First-principles data

Measurements on CuBr2 (C2/m) find a formation enthalpy of -141.8 kJ/mol (298.15 K).
Q: What does rev-vdW-DF2 give for copper dibromide in C2/m?
A: The formation enthalpy is -0.5 eV atom⁻¹.

Q: What does r²SCAN+rVV10 give for PdPtRhV in P4mm (remark: doubtful: it includes the strain energy of another functional's geometry)?
A: The formation enthalpy is -0.4 eV atom⁻¹.

Task: estimate the r2SCAN meta-GGA result for AgLa2Sb2O in C2/m (remark: doubtful: it includes the strain energy of another functional's geometry).
Answer: formation enthalpy -1.7 eV atom⁻¹

Task: estimate the OFR2 result for Ti2NbSb in Ama2 (remark: doubtful: it includes the strain energy of another functional's geometry).
Answer: formation enthalpy -0.4 eV atom⁻¹